Computed values

Within r2SCAN on r2SCAN+rVV10 geometries, the 6-cation-layer unsupported (112) slab of anatase TiO2 (space group I41/amd) (2 N substituted for 3 O, 1× per 29 Å² surface cell on each side) (remark: not checked against measurements; these methods wrongly put other TiO2 phases below rutile) is found to have an energy relative to the bulk rutile (P42/mnm) phase and free NH3 and H2O at 0 K of 1106.8 meV per cation and a ΔE_bulk of the parent crystal vs. rutile (P42/mnm) of -42.5 meV per cation.